DFT results

HfTi2Pd4Sb4 (I-42m) was studied in DFT (r2SCAN), where its highest linear electro-optical (Pockels) coefficient equals 0.07 pm/V, its maximum electro-optic figure of merit n³r equals 5.59 pm/V and its largest n³r divided by the dielectric constant along the field equals 0.24 pm/V.